Computed values

r²SCAN+rVV10//rev-vdW-DF2 gives the surface reaction CH2C(O)CC(CH)O_ads → CH2C(O)CCO_ads + CH_ads on Ir(211) with an O precoverage of 3.7 × 10¹⁴ atoms/cm² (in-plane cell area 1.09 nm²) (remark: not checked against measurements) a reaction energy with each species adsorbed separately of 0.14 eV. optB88-vdW//rev-vdW-DF2 gives the reaction Ru(EtCp)2* → Ru(cyclo[C(CH2CH2)CHCHCHCH])(EtCp)* + H* on Al/Ru-terminated RuAl(110) (remark: this method puts whole depositions too far uphill; an adsorbate's ring lies on the surface, and has nearly left its metal) a reaction energy with each species adsorbed separately of -1.18 eV. RPBE//rev-vdW-DF2 gives the loss of one hydrogen atom from CH3* to give CH2* + H* on Rh(211) precovered with CH3 at 7.5 per nm² (in-plane cell area 1.07 nm²) (remark: not checked against measurements; an adsorbed state may be short-lived) a reaction energy with each species adsorbed separately of -0.18 eV.